Q: What does BEEF-vdW give for Ti₂NbB₂ (No. 127) (lattice fixed to that of Ti₂VB₂)?
A: The electronic density of states near the Fermi level (within about 0.2 eV) is 0.824 states/eV per atom.

Task: estimate the AM05 result for Ag₄SnSb (No. 123) (biaxial ε_∥ = +1%, (110) plane).
Answer: electronic density of states near the Fermi level (within about 0.2 eV) 0.329 states/eV per atom, strain energy 1.519 meV/atom and average in-plane stress (tensile positive) 1.295 GPa

Task: estimate the TPSS result for Ba₂ZrTaO₆ (No. 225).
Answer: electronic density of states near the Fermi level (within about 0.2 eV) 0.197 states/eV per atom

Task: estimate the PBEsol result for TaSi₂C₃ (No. 156).
Answer: electronic density of states near the Fermi level (within about 0.2 eV) 0.405 states/eV per atom

Task: estimate the r2SCAN+SOC result for VTiGe₄ (No. 12).
Answer: electronic density of states near the Fermi level (within about 0.2 eV) 0.524 states/eV per atom

Task: estimate the r²SCAN result for PtCoSi (P4/nmm).
Answer: electronic density of states near the Fermi level (within about 0.2 eV) 0.691 states/eV per atom, unscreened plasma energy averaged over polarisation directions 3.918 eV, Drude plasma frequency for light polarized in the basal plane 3.797 eV, Drude plasma frequency for light polarized along c 4.149 eV, direction-averaged ρλ 11.98 10⁻¹⁶ Ω m² and ρ_0λ within the basal plane 12.72 10⁻¹⁶ Ω m²

Q: What does r²SCAN give for RuAu (No. 164)?
A: The electronic density of states near the Fermi level (within about 0.2 eV) is 0.740 states/eV per atom, the Fermi-surface average of v_F is 4.962 10⁵ m/s, the unscreened plasma energy averaged over polarisation directions is 6.160 eV, the Drude plasma frequency for light polarized in the basal plane is 7.047 eV, the Drude plasma frequency for light polarized along c is 3.811 eV and the direction-averaged ρλ is 7.880 10⁻¹⁶ Ω m².

Task: estimate the HSE06 result for CsCl-type iron monosilicide (biaxial ε_∥ = -1%, (110) plane) (remark: doubtful: the average over energy may be far from the value at the Fermi level itself, and can even change the other way).
Answer: electronic density of states near the Fermi level (within about 0.2 eV) 0.050 states/eV per atom

Task: estimate the MS0 result for Pt3Li2 (P-3m1) (on the lattice of Pt3Ag2).
Answer: electronic density of states near the Fermi level (within about 0.2 eV) 0.427 states/eV per atom

Task: estimate the PBEsol+D3(BJ) result for BaIn₂ (No. 227).
Answer: electronic density of states near the Fermi level (within about 0.2 eV) 0.611 states/eV per atom

Q: What does HSE06 give for Cr₃W₅ (No. 229)?
A: The electronic density of states near the Fermi level (within about 0.2 eV) is 0.280 states/eV per atom, the Hill-averaged shear modulus G_H is 177.7 GPa, the VRH Young's modulus is 447.8 GPa, the stiffness matrix element C11 is 587.6 GPa, the stiffness matrix element C12 is 173.0 GPa and the stiffness matrix element C44 is 160.3 GPa.

Q: What does r2SCAN+D3(BJ) give for Au₅Al₃ (No. 123)?
A: The electronic density of states near the Fermi level (within about 0.2 eV) is 0.247 states/eV per atom.

Q: What does HSE03 give for FePt₂Ni (No. 123) (biaxial ε_∥ = -0.5%, (001) plane)?
A: The electronic density of states near the Fermi level (within about 0.2 eV) is 0.318 states/eV per atom, the spin polarization near the Fermi level is -43.28 %, the largest atomic spin magnetic moment is 3.736 μ_B, the strain energy is 0.680 meV/atom and the average in-plane stress (tensile positive) is -1.597 GPa.

Q: What does PBEsol give for La₄SnSe₃ (No. 139) (ε_[100] = +1.6%, uniaxial)?
A: The electronic density of states near the Fermi level (within about 0.2 eV) is 0.461 states/eV per atom, the strain energy is 3.587 meV/atom and the stress along the uniaxial loading direction (positive for tension) is 2.370 GPa.

Q: What does HSEsol give for In2GaTe2Se (P-3m1) (+3% biaxial strain in the (11-20) plane, other dimensions held) (remark: doubtful)?
A: The electronic density of states near the Fermi level (within about 0.2 eV) is 0.418 states/eV per atom.

Task: estimate the r2SCAN+SOC result for Ru₅Ge (No. 10) (ε = +2% along [010], all other strain components zero).
Answer: electronic density of states near the Fermi level (within about 0.2 eV) 1.051 states/eV per atom, strain energy 6.650 meV/atom and stress along the uniaxial loading direction (positive for tension) 7.588 GPa

Q: What does r²SCAN give for LaWF₆ (No. 225) (lattice fixed to that of ScWF₆)?
A: The electronic density of states near the Fermi level (within about 0.2 eV) is 1.382 states/eV per atom.

Task: estimate the AM05 result for MgLaNi₂Bi₂ (No. 164).
Answer: electronic density of states near the Fermi level (within about 0.2 eV) 0.574 states/eV per atom

Q: What does PBEsol give for SnCd₂SSe₂ (No. 156)?
A: The electronic density of states near the Fermi level (within about 0.2 eV) is 0.104 states/eV per atom.

Q: What does AM05 give for AlLaZnIn2 (I4mm)?
A: The electronic density of states near the Fermi level (within about 0.2 eV) is 0.300 states/eV per atom.

Task: estimate the LDA result for NiCuAl2 (P-6m2).
Answer: electronic density of states near the Fermi level (within about 0.2 eV) 0.355 states/eV per atom and Fermi-surface average of v_F 6.171 10⁵ m/s

Task: estimate the HSE06 result for YCuSn (P63mc) (on the lattice of ZrCuSn).
Answer: electronic density of states near the Fermi level (within about 0.2 eV) 0.121 states/eV per atom

Task: estimate the PBEsol result for Zr₆CoSe₂ (No. 189).
Answer: electronic density of states near the Fermi level (within about 0.2 eV) 0.634 states/eV per atom, Hill-averaged shear modulus G_H 71.00 GPa, VRH Young's modulus 181.0 GPa, stiffness matrix element C11 222.1 GPa, stiffness matrix element C12 85.72 GPa and stiffness matrix element C13 92.25 GPa

Q: What does PBEsol give for TiAu4 (I4/m) (+1.6% biaxial strain in the (110) plane) (remark: doubtful: the average over energy may be far from the value at the Fermi level itself, and can even change the other way)?
A: The electronic density of states near the Fermi level (within about 0.2 eV) is 0.712 states/eV per atom.

Q: What does HSEsol+SOC give for CaAu₂Ag₂ (No. 139)?
A: The electronic density of states near the Fermi level (within about 0.2 eV) is 0.306 states/eV per atom.

Task: estimate the PBEsol+SOC result for RuPt (P4/mmm) (+6.75% shear strain between [100] and [001]).
Answer: electronic density of states near the Fermi level (within about 0.2 eV) 1.381 states/eV per atom, Fermi-surface average of v_F 4.509 10⁵ m/s, strain energy 43.65 meV/atom and τ 14.46 GPa

Q: What does LAK give for MgPt₂In (No. 139)?
A: The electronic density of states near the Fermi level (within about 0.2 eV) is 0.222 states/eV per atom and the Fermi-surface average of v_F is 11.08 10⁵ m/s.

Q: What does vdW-DF-cx give for Mg2ScSn (P4/mmm)?
A: The electronic density of states near the Fermi level (within about 0.2 eV) is 0.380 states/eV per atom and the Fermi-surface average of v_F is 6.299 10⁵ m/s.

Q: What does HSE06 give for dihafnium nitride (No. 141)?
A: The electronic density of states near the Fermi level (within about 0.2 eV) is 0.327 states/eV per atom.

Q: What does LAK give for NbNi₂ (No. 71) (lattice fixed to that of NbPt₂)?
A: The electronic density of states near the Fermi level (within about 0.2 eV) is 0.929 states/eV per atom and the Fermi-surface average of v_F is 3.612 10⁵ m/s.

Q: What does HSE06 give for Ir₂MgGa (No. 225)?
A: The electronic density of states near the Fermi level (within about 0.2 eV) is 0.193 states/eV per atom and the Fermi-surface average of v_F is 12.73 10⁵ m/s.

Q: What does LAK give for L12 TaCo₃ (No. 221)?
A: The electronic density of states near the Fermi level (within about 0.2 eV) is 0.628 states/eV per atom and the Fermi-surface average of v_F is 2.898 10⁵ m/s.